## Mg5Ni in P4/mmm, No. 123
DFT (PBEsol) results
volume: 19 Å³/atom

## Cs4Bi2O5 in Cm, No. 8
MACE-MPA-0+D3(BJ) (machine-learned potential) results
volume: 28 Å³/atom